Computed values

We ran PBEsol on r2SCAN+rVV10 geometries on the RP-type layered perovskite Sr$_{4}$Sn$_{3}$O$_{10}$ (stress-free P21/c structure, axes of the undistorted Ruddlesden-Popper cell, a ≤ b) (remark: not checked against measurements; the Ruddlesden-Popper cell can't hold tilts that may lower it) and found that its average Born effective charge of Sr along the a axis is 2.46 e, its bb component of the Born effective charge tensor averaged over Sr sites is 2.46 e, its average c-axis Born charge of strontium is 2.59 e, its average Born effective charge of Sn along the a axis is 4.28 e, its bb component of the Born effective charge tensor averaged over Sn sites is 4.28 e and its average c-axis Born charge of tin is 3.98 e.
We ran PBEsol on r2SCAN+rVV10 geometries on perovskite-type SrHfO$_{3}$ in which zinc replaces 1 of the hafnium atoms and lanthanum replaces 2 of the strontium atoms in 8 formula units (lowest-energy config. found, stress = 0, SG P1, pseudocubic a ≤ b ≤ c) (remark: not checked against measurements) and found that its average Born effective charge of Sr along the a axis is 2.54 e, its bb component of the Born effective charge tensor averaged over Sr sites is 2.53 e, its average c-axis Born charge of strontium is 2.60 e, its average Born effective charge of La along the a axis is 3.85 e, its bb component of the Born effective charge tensor averaged over La sites is 4.35 e and its average c-axis Born charge of lanthanum is 4.00 e.
We ran PBEsol on r2SCAN+rVV10 geometries on perovskite-type SrTiO$_{3}$ in which calcium replaces 6 of the strontium atoms and zirconium replaces 6 of the titanium atoms in 8 formula units (single SQS, zero stress, space group P1, pseudocubic axes with a ≤ b ≤ c) (remark: not checked against measurements) and found that its average Born effective charge of Sr along the a axis is 2.40 e, its bb component of the Born effective charge tensor averaged over Sr sites is 2.47 e, its average c-axis Born charge of strontium is 2.51 e, its average Born effective charge of Ca along the a axis is 2.41 e, its bb component of the Born effective charge tensor averaged over Ca sites is 2.44 e and its average c-axis Born charge of calcium is 2.48 e.